First-principles data

Compound & Case & Theory & Remark & Result \\
\hline
amorphous In-Ga-Zn oxide (In:Ga:Zn = 2:1:3) & O atom (bonded to 1 In, 1 Ga and 1 Zn; to 2 In, 1 Ga and 1 Zn without the defect; 2.39 Å from the defect) at an O vacancy holding two H (charge 0; as two H on metals; the missing O was bonded to 4 In; nearest metals In at 2.2 Å, In at 2.3 Å, In at 2.4 Å, In at 2.8 Å and Zn at 3.0 Å) & HSE06 on r2SCAN geometries & such values missed their lab check; a learned potential made the glass & quadrupole coupling C_Q of ¹⁷O 5.31 MHz \\
amorphous In-Ga-Zn oxide (In:Ga:Zn = 1:1:4) & O atom (bonded to 1 Ga and 2 Zn; 3.15 Å from the defect) at an O vacancy holding one H (charge -1; as H on metal; the missing O was bonded to 1 In and 2 Zn; nearest metals Zn at 1.6 Å, Zn at 1.8 Å, In at 1.8 Å, In at 2.8 Å and Zn at 2.8 Å) & r2SCAN & such values missed their lab check; a learned potential made the glass; metals trap two of the electrons, and in HSE06 such forms are almost never as stable as charge +1 & quadrupole coupling C_Q of ¹⁷O 4.05 MHz; field-gradient asymmetry η 0.45 \\
a-In-Zn-O (cation ratio In:Zn = 1:5) & O atom (bonded to 4 Zn; 3.49 Å from the defect) at two interstitial H from a split H2 (charge 0; as one H on metal and a hydroxyl; the metals nearest to either H are Zn at 1.6 Å, Zn at 2.4 Å, Zn at 2.5 Å, In at 2.6 Å and In at 2.7 Å) & r2SCAN & such values missed their lab check; a learned potential made the glass; includes a lasting rearrangement of the glass & quadrupole coupling C_Q of ¹⁷O 1.51 MHz; field-gradient asymmetry η 0.72 \\
amorphous In-Ga-Zn-O (In:Ga:Zn = 3:2:1) & O atom (of a hydroxyl; neighbours Ga at 1.96 Å (which has 4 O), In at 2.17 Å (6 O); H at 0.973 Å; 0.97 Å from the defect) at interstitial H (charge -1; as a hydroxyl; nearest metals Ga at 2.5 Å, In at 2.6 Å, Zn at 2.6 Å, Zn at 3.0 Å and In at 3.1 Å) & HSE06 on r2SCAN geometries & such values missed their lab check; a learned potential made the glass; it may ionize in a larger cell; metals trap two of the electrons, and in HSE06 such forms are almost never as stable as charge +1; includes a lasting rearrangement of the glass & quadrupole coupling C_Q of ¹⁷O -6.23 MHz; field-gradient asymmetry η 0.64 \\
amorphous In-Ga-Zn-O (In:Ga:Zn = 3:1:2) & O atom (bonded to 2 In and 1 Ga; 3.79 Å from the defect) at interstitial H (charge -1; as a hydroxyl; nearest metals Zn at 2.4 Å, Zn at 2.5 Å, Ga at 2.9 Å, Ga at 3.2 Å and In at 3.3 Å) & r2SCAN & such values missed their lab check; a learned potential made the glass; it may ionize in a larger cell; metals trap two of the electrons, and in HSE06 such forms are almost never as stable as charge +1; includes a lasting rearrangement of the glass & quadrupole coupling C_Q of ¹⁷O 3.43 MHz; field-gradient asymmetry η 0.38 \\
a-In-Zn-O (cation ratio In:Zn = 1:1) & O atom (bonded to 4 In; 3.40 Å from the defect) at interstitial H (charge +1; as a hydroxyl; nearest metals In at 2.6 Å, In at 2.7 Å, In at 2.7 Å, In at 2.8 Å and In at 2.9 Å) & r2SCAN & such values missed their lab check; a learned potential made the glass & quadrupole coupling C_Q of ¹⁷O 2.88 MHz; field-gradient asymmetry η 0.61 \\
a-In-Ga-O (cation ratio In:Ga = 1:5) & O atom (bonded to 3 Ga; 3.84 Å from the defect) at an O vacancy holding one H (charge -1; as H on metal; the missing O was bonded to 1 In and 2 Ga; nearest metals Ga at 1.6 Å, In at 1.7 Å, Ga at 2.2 Å, Ga at 3.3 Å and In at 3.4 Å) & r2SCAN & such values missed their lab check; a learned potential made the glass; metals trap two of the electrons, and in HSE06 such forms are almost never as stable as charge +1; includes a lasting rearrangement of the glass & quadrupole coupling C_Q of ¹⁷O 6.54 MHz; field-gradient asymmetry η 0.37 \\
a-In-Ga-O (cation ratio In:Ga = 1:2) & O atom (bonded to 2 In and 2 Ga at 1.90 to 2.38 Å), non-defective cell, melt-quench realization 6 & HSE06 on r2SCAN geometries & such values missed their lab check; a learned potential made the glass & quadrupole coupling C_Q of ¹⁷O -2.36 MHz \\